Computed values

Pb₆SiO₈ in F4̄3m / PBEsol / highest zone-centre vibration of the computed cell 813.3 cm⁻¹ / Poisson's ratio (Hill average) 0.252 / longitudinal speed of sound in a polycrystal 2.859 km/s / transverse speed of sound in a polycrystal 1.646 km/s / elastic Debye temperature 201.3 K